Calculations on η′-Cu<sub>6</sub>Sn<sub>5</sub>(110)/rhombohedral Ca<sub>2</sub>PI(10-11) with r2SCAN+rVV10 (remark: this method failed a lab check: work of separation) yield a work of interfacial separation of 0.94 J m⁻².